Calculated properties

| compound | system | theory | remark | harmonic wavenumber [cm-1] |
|---|---|---|---|---|
| hydroxylated α-cristobalite SiO2(101) (single silanols, 4.9 OH/nm²) | gain peak (mostly the O-H stretch of hydrogen-bonded OH bonded to Si) in the infrared difference spectrum (after less before, reacting groups only, field normal to the surface, 20 cm-1 line width) of the step O-SiMe3* + AlMe2(OiPr) → O-AlMe(OiPr)* + SiMe4 (earlier: SiMe3(NMe2) binds at O-H and loses NMe2 as HNMe2), cell area 1.6 nm² | r2SCAN+rVV10 | such values missed their lab check in r2SCAN+rVV10; the product may have lower forms | 2879 |